First-principles data

Compound, System, Method, Remark, Result
amorphous Al2O3 with 7.2 OH groups/nm², "C atom (bonded to 3 H and C) of intact adsorbed MeCHO, coverage 0.90 per nm²", r2SCAN on r2SCAN+rVV10 geometries, "one small patch, and a learned potential made the glass; the surface is metastable, as it has a lower form; at best metastable, as a reacted form is lower; less sure, as electrons probably drifted into a level that the hole pulls down", "Bader charge of C (with the core hole, counting its charge) -1.18 e; adsorbate's gain of Bader electrons with the core hole (which overstates the charge transfer) 0.14"
TiN(100) (clean surface), "MoO2Cl2 adsorbed on a full inhibitor layer of 1,2,4-triazole (bound by triazole → C2H2N3* + ½ H2; 5.6 per nm²), 1.78 nm² cell", r2SCAN+rVV10, not checked against measurements, molecular adsorption energy (negative if bound) -0.99 eV